DFT results

ScSbS3 [#62] was studied in HSE06 with spin-orbit coupling, where its E_g,dir − E_g (HSE06+SOC) equals 0.07 eV and its HSE06 band gap reduction due to spin-orbit coupling equals 0.04 eV. Within HSE06 with spin-orbit coupling, ordered Mg0.2Hg0.8Te [#119] is found to have an E_g,dir − E_g (HSE06+SOC) of 0.00 eV and a HSE06 band gap reduction due to spin-orbit coupling of 0.29 eV. Within HSE06 with spin-orbit coupling, the magnesium indium telluride MgIn2Te4 [#82] is found to have an E_g,dir − E_g (HSE06+SOC) of 0.00 eV and a HSE06 band gap reduction due to spin-orbit coupling of 0.31 eV. Within HSE06 with spin-orbit coupling, CdC4O4 [#140] is found to have an E_g,dir − E_g (HSE06+SOC) of 0.25 eV and a HSE06 band gap reduction due to spin-orbit coupling of 0.00 eV. Within HSE06 with spin-orbit coupling, TlI-type SnS is found to have an E_g,dir − E_g (HSE06+SOC) of 0.52 eV and a HSE06 band gap reduction due to spin-orbit coupling of 0.02 eV. tetradymite-type Bi2TeSe2 was studied in HSE06 with spin-orbit coupling, where its E_g,dir − E_g (HSE06+SOC) equals 0.00 eV and its HSE06 band gap reduction due to spin-orbit coupling equals 1.01 eV. Within HSE06 with spin-orbit coupling, SnO [Pca21] is found to have an E_g,dir − E_g (HSE06+SOC) of 0.51 eV and a HSE06 band gap reduction due to spin-orbit coupling of 0.05 eV. Sn2SeBr2 [R-3m] was studied in HSE06 with spin-orbit coupling, where its E_g,dir − E_g (HSE06+SOC) equals 0.00 eV and its HSE06 band gap reduction due to spin-orbit coupling equals 0.07 eV. Ti(SeO3)2 [#14] was studied in HSE06 with spin-orbit coupling, where its E_g,dir − E_g (HSE06+SOC) equals 0.09 eV and its HSE06 band gap reduction due to spin-orbit coupling equals 0.00 eV. the aluminum antimonide AlSb was studied in HSE06 with spin-orbit coupling, where its E_g,dir − E_g (HSE06+SOC) equals 0.56 eV and its HSE06 band gap reduction due to spin-orbit coupling equals 0.23 eV. Within HSE06 with spin-orbit coupling, HgCdS2 [P3m1] is found to have an E_g,dir − E_g (HSE06+SOC) of 0.00 eV and a HSE06 band gap reduction due to spin-orbit coupling of 0.01 eV. Within HSE06 with spin-orbit coupling, CuSbP2Se6 [#148] is found to have an E_g,dir − E_g (HSE06+SOC) of 0.18 eV and a HSE06 band gap reduction due to spin-orbit coupling of 0.04 eV. Within HSE06 with spin-orbit coupling, orthoenstatite-type MgGeO3 is found to have an E_g,dir − E_g (HSE06+SOC) of 0.00 eV and a HSE06 band gap reduction due to spin-orbit coupling of 0.00 eV. Within HSE06 with spin-orbit coupling, the thorium hafnium nitride ThHf2N4 [#63] is found to have an E_g,dir − E_g (HSE06+SOC) of 0.49 eV and a HSE06 band gap reduction due to spin-orbit coupling of 0.02 eV. Within HSE06 with spin-orbit coupling, the bismuth mercury iodide BiHg2I2 [#14] is found to have an E_g,dir − E_g (HSE06+SOC) of 0.06 eV and a HSE06 band gap reduction due to spin-orbit coupling of 0.45 eV. CaGeO3 [#61] was studied in HSE06 with spin-orbit coupling, where its E_g,dir − E_g (HSE06+SOC) equals 0.00 eV and its HSE06 band gap reduction due to spin-orbit coupling equals 0.00 eV.